DFT results

1. ZrTiPt2Se4Te4, sheet: MACE-MPA-0 (machine-learned potential) mixing energy relative to isostructural TiPtSe2Te2 and ZrPtSe2Te2 sheets 3.364 meV per atom